First-principles data

Compound & Case & Theory & Remark & Result \\
\hline
a-InGaZnO (In:Ga:Zn = 4:1:1) & O atom (bonded to 3 In and 1 Zn; 3.62 Å from the defect) at an O vacancy holding two H (charge +2; as one H on metal and a hydroxyl; the missing O was bonded to 3 In and 1 Zn; nearest metals Zn at 1.9 Å, In at 2.1 Å, In at 2.2 Å, In at 2.4 Å and In at 3.6 Å) & DFT (r2SCAN) & such values missed their lab check; a learned potential made the glass & ¹⁷O quadrupolar coupling constant C_Q -2.67 MHz; EFG asymmetry parameter η 0.76 \\
reaction CO* → C* + O* on Al/Ni-terminated NiAl(110) precovered with 4.3 CO per nm² & surface cell area 0.94 nm² & harmonic transition-state theory on r²SCAN+rVV10//rev-vdW-DF2 & the same calculation in rev-vdW-DF2 missed its lab check on clean surfaces' barriers & log10 of the forward rate constant in s⁻¹ at 200 °C -4.9; log10 of the forward rate constant in s⁻¹ at 300 °C -2.0; log10 of the forward rate constant in s⁻¹ at 400 °C 0.0; log10 of the reverse rate constant in s⁻¹ at 300 °C, per site at unit coverages -5.9; log10(reaction probability per collision from the gas) at 300 °C, site blocking by the layer ignored -5.7 \\
ligand-exchange pathway from WBr₅ + Si₂H₆ to WHBr₄ + SiH₃SiH₂Br in the gas phase & - & PW6B95-D3(BJ)//ωB97X-D3(BJ) & not checked against measurements; strong spin-orbit coupling is left out & ΔH‡ (298 K, doublet path, vs. separated reactants) 36.5 kJ mol⁻¹ \\
reduced-density amorphous InGaZnO$_{4}$ (ρ = 5.53 g cm⁻³) & Ga atom (bonded to 4 O; 3.38 Å from the defect) at an O vacancy holding two H (charge 0; as two H on metals; the missing O was bonded to 1 Ga and 2 Zn; nearest metals Zn at 1.7 Å, Ga at 2.2 Å, Zn at 2.6 Å, Zn at 3.3 Å and Ga at 3.7 Å) & DFT (r2SCAN) & not checked against measurements; a learned potential made the glass; includes a lasting rearrangement of the glass; with the core hole its sign may differ & initial-state chemical shift of the Ga 1s binding energy from its mean in the defect-free film -0.65 eV; Ga 1s binding energy shift in the initial-state approximation, relative to the same atom without the defect -0.29 eV \\
Hf(NEt2)4 adsorbed on amorphous SiO2 with 2.1 OSiMe3 and 2.1 OH per nm² & undissociated, 0.69 molecules/nm² & r²SCAN+rVV10 & one small patch, and a learned potential made the glass; the surface is metastable, as it has a lower form & surface deformation energy 0.07 eV; energy cost of distorting the adsorbate from its free geometry to its adsorbed geometry 0.03 eV; E$_{int}$ between the deformed adsorbate and surface -1.04 eV; dispersion component of the adsorption energy from the nonlocal correlation functional -0.84 eV \\
gas-phase dissociative ionization e⁻ + ZrCp2 → ZrCp + Cp⁺ + 2 e⁻ & - & ωB97M-V//ωB97X-D3(BJ) & not checked against measurements; a ground state's spin is unsure & thermochemical reaction threshold ΔE(0 K) 13.24 eV \\
hydrogenated amorphous silicon, with 10% H (modelled as H12Si108) & reaction Si-Si + NH3 → Si-NH2 + H-Si of one molecule with one Si-Si bond, at one 2.45 Å bond picked for a low product, with the attacked Si bonded to 1 H and 3 Si, and the leaving Si to 4 Si at angles of 109°, 119° and 122° to the bond & rev-vdW-DF2 on r²SCAN+rVV10 geometries & the same calculation in r2SCAN+rVV10 missed its lab check on reaction energies; a learned potential made the glass; some cells of the glass have a lower form; the energy may include a settling of the glass & overall reaction energy from the free gas molecule and guest-free glass to the product (negative if downhill) -1.41 eV \\
a-InGaZnO (In:Ga:Zn = 3:1:2) & O atom (bonded to 3 In and 1 Zn; to 2 In and 1 Zn without the defect; 3.79 Å from the defect) at interstitial H (charge -1; as a hydroxyl; nearest metals Ga at 2.5 Å, In at 2.8 Å, Zn at 2.8 Å, Zn at 3.2 Å and Ga at 3.3 Å) & LAK on r²SCAN geometries & such values missed their lab check; a learned potential made the glass; it may ionize in a larger cell; metals trap two of the electrons, and in HSE06 such forms are almost never as stable as charge +1 & ¹⁷O quadrupolar coupling constant C_Q 2.32 MHz \\